Simulation summary

Formula  Space group  System  Method  Total energy per atom referenced to zero strain [meV/atom]  Applied uniaxial stress (σ > 0 for tension) [GPa]
SnGe₅Pb₂  Pmm2, No. 25  -0.75% uniaxial strain along [001]  MACE-MPA-0 (machine-learned potential)  0.139  -0.201